Computed values

## InTi6C (No. 148)
r2SCAN results
Ti magnetic moment: 0.07 μ_B

## CoHf2As2 (No. 194)
r2SCAN results
Co magnetic moment: 0.83 μ_B

## Fe21Mn2B6 (No. 225)
r2SCAN results
Mn magnetic moment: -3.81 μ_B
B magnetic moment: -0.19 μ_B

## Pt2Ni5Co (No. 12)
r2SCAN results
Co magnetic moment: 2.07 μ_B

## Fe9HfMg2 (No. 166)
r2SCAN results
Mg magnetic moment: -0.17 μ_B
Hf magnetic moment: -0.49 μ_B

## GdAgNa2Br6 (No. 5)
r2SCAN+rVV10 results
Gd magnetic moment: 6.97 μ_B

## Ni2SrF8 (No. 5)
r2SCAN+U results
Ni magnetic moment: 0.97 μ_B

## Cu3Ba2O4F2 (No. 139)
r2SCAN results
O magnetic moment: 0.09 μ_B

## Ca6Sr5Ba (No. 71)
r2SCAN results
Ba magnetic moment: 0.07 μ_B

## GaFe2 (No. 194)
r2SCAN results
Ga magnetic moment: -0.08 μ_B

## C18H10Cl8CuF4N2S2 (P-1)
r2SCAN+rVV10 results
N magnetic moment: 0.06 μ_B
Cu magnetic moment: 0.58 μ_B

## Ir2MgSr2 (No. 71)
r2SCAN results
Ir magnetic moment: 0.33 μ_B

## FeMn3Si4 (No. 146)
r2SCAN results
Mn magnetic moment: 2.11 μ_B
Fe magnetic moment: 1.57 μ_B

## YCeAs2 (No. 166)
r2SCAN+rVV10 results
Ce magnetic moment: 0.89 μ_B

## NbNp3U2N6 (No. 12)
r2SCAN results
U magnetic moment: -0.67 μ_B
Nb magnetic moment: -0.14 μ_B

## IrNi4Mn (No. 65)
r2SCAN results
Mn magnetic moment: 3.47 μ_B
Ir magnetic moment: 0.39 μ_B